Computed values

When S3Sc2Y(10-10) [No. 164] (12.9 Å thick film) is calculated with GGA-PBEsol, the work function Φ is 3.70 eV.